DFT results

In6AlSb7 (I-4m2), neutral Sb vacancy (site 4 of 4), 28-atom cell; DFT (r2SCAN); average outward breathing displacement of the defect's nearest neighbours -0.232 angstrom; maximum host-atom displacement Δr$_{max}$ 1.200 angstrom
Ti$_{2}$RhPtCu$_{2}$Al$_{2}$ (P-4m2), neutral V$_{Pt}$ defect, calculated in a cell of 32 atoms; DFT (r2SCAN); average outward breathing displacement of the defect's nearest neighbours -0.074 angstrom; maximum host-atom displacement Δr$_{max}$ 0.099 angstrom
Co2TiO4 (Imma), neutral O vacancy (next to 3 Co and 1 Ti), 28-atom cell; DFT (r2SCAN) (remark: not the ground state); average outward breathing displacement of the defect's nearest neighbours -0.048 angstrom; maximum host-atom displacement Δr$_{max}$ 0.200 angstrom
TaCu$_{4}$Zn$_{5}$ (P4/mmm), neutral Cu$_{Zn}$ defect (site 1 of 3), calculated in a cell of 40 atoms; DFT (r2SCAN); average outward breathing displacement of the defect's nearest neighbours -0.024 angstrom; maximum host-atom displacement Δr$_{max}$ 0.027 angstrom
V3C2 (R-3c), neutral C vacancy, 40-atom cell; DFT (r2SCAN); average outward breathing displacement of the defect's nearest neighbours 0.008 angstrom; maximum host-atom displacement Δr$_{max}$ 0.123 angstrom
Mo$_{3}$S$_{5}$Se (P3m1), neutral Se$_{S}$ defect (site 1 of 5), calculated in a cell of 36 atoms; r2SCAN+rVV10; average outward breathing displacement of the defect's nearest neighbours 0.029 angstrom; maximum host-atom displacement Δr$_{max}$ 0.032 angstrom
CdHg$_{2}$Zn$_{3}$S$_{6}$ (P3m1), neutral V$_{Hg}$ defect (site 1 of 2), calculated in a cell of 48 atoms; DFT (r2SCAN); average outward breathing displacement of the defect's nearest neighbours -0.222 angstrom; maximum host-atom displacement Δr$_{max}$ 0.246 angstrom
ScNiAlO$_{4}$ (Imma), neutral V$_{Al}$ defect, calculated in a cell of 28 atoms; DFT (r2SCAN) (remark: not the ground state); average outward breathing displacement of the defect's nearest neighbours 0.270 angstrom; maximum host-atom displacement Δr$_{max}$ 0.332 angstrom
La$_{2}$Pd$_{4}$Ge$_{3}$As (P4mm), neutral V$_{Pd}$ defect (next to 2 As and 2 Ge), calculated in a cell of 30 atoms; DFT (r2SCAN); average outward breathing displacement of the defect's nearest neighbours -0.058 angstrom; maximum host-atom displacement Δr$_{max}$ 0.062 angstrom
Y2Pd4CuGa3 (P-4m2), neutral Ga-on-Cu antisite, 40-atom cell; DFT (r2SCAN); average outward breathing displacement of the defect's nearest neighbours 0.022 angstrom; maximum host-atom displacement Δr$_{max}$ 0.064 angstrom
Fe$_{7}$Rh (Im-3m), neutral V$_{Fe}$ defect (next to 8 Fe), calculated in a cell of 32 atoms; DFT (r2SCAN); average outward breathing displacement of the defect's nearest neighbours -0.101 angstrom; maximum host-atom displacement Δr$_{max}$ 0.101 angstrom
In$_{2}$GaAlN$_{4}$ (P-42m), neutral Al$_{In}$ defect, calculated in a cell of 32 atoms; DFT (r2SCAN); average outward breathing displacement of the defect's nearest neighbours -0.207 angstrom; maximum host-atom displacement Δr$_{max}$ 0.207 angstrom
Zn2SSe (Cm), neutral Se vacancy (site 2 of 4), 32-atom cell; DFT (r2SCAN); average outward breathing displacement of the defect's nearest neighbours -0.268 angstrom; maximum host-atom displacement Δr$_{max}$ 0.761 angstrom
SrYBS$_{4}$ (P2$_{1}$/m), neutral S$_{B}$ defect, calculated in a cell of 28 atoms; DFT (r2SCAN); average outward breathing displacement of the defect's nearest neighbours 0.270 angstrom; maximum host-atom displacement Δr$_{max}$ 0.387 angstrom
ordered Ga$_{0.4}$Al$_{0.6}$N (I-4m2), neutral N$_{Ga}$ defect, calculated in a cell of 50 atoms; hybrid DFT (HSE06); average outward breathing displacement of the defect's nearest neighbours -0.053 angstrom; maximum host-atom displacement Δr$_{max}$ 0.367 angstrom
NbZn$_{2}$Ga (P4/mmm), neutral Ga$_{Nb}$ defect, calculated in a cell of 32 atoms; DFT (r2SCAN); average outward breathing displacement of the defect's nearest neighbours -0.003 angstrom; maximum host-atom displacement Δr$_{max}$ 0.021 angstrom
WMoGe4 (Cmmm), neutral Mo vacancy, 36-atom cell; DFT (r2SCAN); average outward breathing displacement of the defect's nearest neighbours -0.039 angstrom; maximum host-atom displacement Δr$_{max}$ 0.063 angstrom
NaAg$_{2}$SbBr$_{6}$ (R3), neutral Na$_{Ag}$ defect (site 2 of 2), calculated in a cell of 30 atoms; DFT (r2SCAN); average outward breathing displacement of the defect's nearest neighbours 0.058 angstrom; maximum host-atom displacement Δr$_{max}$ 0.085 angstrom
2H-NbTe$_{2}$, neutral Te$_{Nb}$ defect, calculated in a cell of 24 atoms; r2SCAN+D3(BJ); average outward breathing displacement of the defect's nearest neighbours 0.180 angstrom; maximum host-atom displacement Δr$_{max}$ 0.280 angstrom
In4Al2N5As (Cm), neutral In-on-Al antisite (3-fold site), 36-atom cell; DFT (r2SCAN); average outward breathing displacement of the defect's nearest neighbours 0.213 angstrom; maximum host-atom displacement Δr$_{max}$ 0.227 angstrom
Ta$_{2}$CrFe$_{3}$ (R-3m), neutral Fe$_{Cr}$ defect, calculated in a cell of 24 atoms; DFT (r2SCAN); average outward breathing displacement of the defect's nearest neighbours -0.015 angstrom; maximum host-atom displacement Δr$_{max}$ 0.018 angstrom
NbMoN$_{2}$ (Pmma), neutral V$_{Mo}$ defect, calculated in a cell of 32 atoms; DFT (r2SCAN); average outward breathing displacement of the defect's nearest neighbours 0.049 angstrom; maximum host-atom displacement Δr$_{max}$ 0.080 angstrom
Mg$_{2}$PtGaO$_{6}$ (R3), neutral Ga$_{Pt}$ defect, calculated in a cell of 40 atoms; DFT (r2SCAN); average outward breathing displacement of the defect's nearest neighbours 0.022 angstrom; maximum host-atom displacement Δr$_{max}$ 0.172 angstrom
MgZr9In2 (P4/mmm), neutral In vacancy, 24-atom cell; DFT (r2SCAN); average outward breathing displacement of the defect's nearest neighbours -0.020 angstrom; maximum host-atom displacement Δr$_{max}$ 0.037 angstrom